Simulation summary

Calculations on a sheet of NpSO5 with HISS yield an electron affinity (EA) of 4.79 eV. With HSE06@PBE, we obtain for a sheet of SnS2 (-1.2% biaxial strain in its plane) an electron affinity (EA) of 4.86 eV. With HSE06+D3(BJ), we obtain for a sheet of SnGeBi4Se8 (+1% biaxial strain in its plane) (remark: doubtful: the run may have ended in a false, metastable or unconverged electronic or spin state) an electron affinity (EA) of 5.74 eV. With DFT (PBEsol), we obtain for a two-dimensional (2D) nanosheet of CdPb₅O₆ (cadmium lead oxide) (on the lattice of CdSn5O6) (remark: doubtful) an electron affinity (EA) of 2.57 eV. With WC, we obtain for a two-dimensional (2D) nanosheet of ordered SnS₀.₅Se₀.₅ an electron affinity (EA) of 3.36 eV. Calculations on a two-dimensional (2D) nanosheet of BiOI with DFT-LDA yield an electron affinity (EA) of 4.88 eV. Calculations on a two-dimensional (2D) nanosheet of ordered ZrS₀.₅Se₁.₅ with r2SCAN meta-GGA yield an electron affinity (EA) of 5.16 eV. Calculations on a two-dimensional (2D) nanosheet of ordered SnSe₀.₇₅Te₀.₂₅ with HSE06 hybrid DFT yield an electron affinity (EA) of 3.24 eV. With rMS-RPBEl, we obtain for a two-dimensional (2D) nanosheet of PbFI (-1% uniaxial strain in its plane, at right angles to a shortest lattice vector) an electron affinity (EA) of 3.82 eV. With HSE12s, we obtain for a two-dimensional (2D) nanosheet of Mo₂S₂SeTe (+1.6% biaxial strain in its plane) (remark: doubtful) an electron affinity (EA) of 4.55 eV. With revTPSS, we obtain for a two-dimensional (2D) nanosheet of WMoS₃Se (-2% uniaxial strain in its plane, at right angles to a shortest lattice vector) (remark: doubtful) an electron affinity (EA) of 4.12 eV. Calculations on a sheet of Hf3TiS8 (on the lattice of Hf3TiSe8) with HISS yield an electron affinity (EA) of 5.33 eV. With DFT (PBEsol), we obtain for a two-dimensional (2D) nanosheet of Hf₃S₄Se₂ an electron affinity (EA) of 5.13 eV. With r2SCAN meta-GGA, we obtain for a two-dimensional (2D) nanosheet of ordered SnSe₀.₅Te₀.₅ (-1% biaxial strain in its plane) an electron affinity (EA) of 3.30 eV. Calculations on a two-dimensional (2D) nanosheet of GeBiSbTe₄ with HSEsol (remark: doubtful) yield an electron affinity (EA) of 4.96 eV. With LDA+SOC, we obtain for a two-dimensional (2D) nanosheet of ordered AlSe₀.₅S₀.₅ (on the lattice of Ga2SeS) an electron affinity (EA) of 4.23 eV. With r²SCAN+D3(BJ), we obtain for a sheet of CdI2 an electron affinity (EA) of 3.72 eV. With DFT (PBEsol), we obtain for a two-dimensional (2D) nanosheet of SnSSe (remark: doubtful) an electron affinity (EA) of 5.39 eV. With HSE06 hybrid DFT, we obtain for a two-dimensional (2D) nanosheet of YI₃ (yttrium iodide) an electron affinity (EA) of 3.50 eV. With DFT-LDA, we obtain for a two-dimensional (2D) nanosheet of ScGeBiTe₄ (+1.5% biaxial strain in its plane) (remark: doubtful) an electron affinity (EA) of 5.13 eV. With DFT-LDA, we obtain for a two-dimensional (2D) nanosheet of ordered GaTe₀.₅Se₀.₅ (remark: doubtful) an electron affinity (EA) of 4.32 eV. Calculations on a two-dimensional (2D) nanosheet of BiSb₃SeTe₅ (+4% uniaxial strain in its plane, at right angles to a shortest lattice vector) with HSE06@PBE (remark: doubtful) yield an electron affinity (EA) of 4.33 eV. Calculations on a sheet of CoCrS2Br2 with r2SCAN meta-GGA yield an electron affinity (EA) of 5.53 eV. With HSE06@PBE, we obtain for a sheet of Sb2S3 (+1.6% uniaxial strain along a shortest lattice vector) an electron affinity (EA) of 4.02 eV. Calculations on a two-dimensional (2D) nanosheet of ScAlCl₆ (scandium aluminum chloride) (+3% biaxial strain in its plane) with SCAN yield an electron affinity (EA) of 4.26 eV. Calculations on a two-dimensional (2D) nanosheet of InGa₂TeSe₂ (+1% uniaxial strain in its plane, at right angles to a shortest lattice vector) with HSE06@PBE (remark: doubtful) yield an electron affinity (EA) of 3.79 eV. Calculations on a two-dimensional (2D) nanosheet of MoSeTe with r2SCAN meta-GGA (remark: doubtful) yield an electron affinity (EA) of 3.61 eV. Calculations on a sheet of InSiTe3 (+3% biaxial strain in its plane) with DFT (PBEsol) yield an electron affinity (EA) of 4.57 eV. Calculations on a sheet of WMoO6 (-1% biaxial strain in its plane) with DFT (PBEsol) (remark: doubtful) yield an electron affinity (EA) of 7.81 eV. With r2SCAN meta-GGA, we obtain for a two-dimensional (2D) nanosheet of VOCl an electron affinity (EA) of 5.55 eV. Calculations on a two-dimensional (2D) nanosheet of WMoS₃Te (+0.8% biaxial strain in its plane) with HSE06@PBE (remark: doubtful) yield an electron affinity (EA) of 4.29 eV. Calculations on a two-dimensional (2D) nanosheet of ordered Sn₀.₅Ge₀.₅Se₂ with PBEsol+D3 yield an electron affinity (EA) of 5.39 eV.